Pm-3m LaMg(110) on Cmcm ScGe(010) | r2SCAN+rVV10 | interfacial work of separation: 1.64 J m-2 | smallest cross-interface atomic separation: 2.71 Å | contact potential V_c: 0.516 eV
trigonal TiTe2(0001)/hexagonal ZrTe(10-10) interface, fit 2 | r2SCAN+rVV10 | interfacial work of separation: 0.295 J m-2 | smallest cross-interface atomic separation: 3.76 Å | contact potential V_c: 0.345 eV
NiAl(110)/Ti-terminated Ti2AlN(0001) | r2SCAN+rVV10 | interfacial work of separation: 4.40 J m-2 | work of adhesion (capped at twice the metal surface energy): 4.00 J m-2 | contact angle θ: 0 deg | film–substrate separation: 2.16 Å
Fm-3m Au(100) on P4/nmm BaHfN2(001), fit 2 | r2SCAN+rVV10 with HSE06 band edges (remark: this method failed a lab check: a barrier's change between two metals on one substrate) | n-type SBH: 1.78 eV | p-type SBH: 0.366 eV
cubic GaN(110) on top of cubic ScPdSb(110) | r2SCAN+rVV10 with HSE06 band edges | valence band lineup (GaN measured from ScPdSb): -2.18 eV | conduction band lineup (GaN measured from ScPdSb): 0.424 eV
Pnma MoO3(100) on P-3m1 SrMg2As2(0001) | r2SCAN+rVV10 | interfacial work of separation: 1.07 J m-2 | smallest cross-interface atomic separation: 1.97 Å | dipole-induced potential shift at the interface: 2.69 eV
Im-3m V(100) on I-43d Y2C3(100), fit 2 | r2SCAN+rVV10 | interfacial work of separation: 3.17 J m-2 | smallest cross-interface atomic separation: 1.93 Å | contact potential V_c: 0.332 eV
orthorhombic As2O5(101) covered by cubic Ag(111) | r2SCAN+rVV10 with HSE06 band edges (remark: this method failed a lab check: a barrier's change between two metals on one substrate) | n-type SBH: 0.380 eV | p-type SBH: 3.41 eV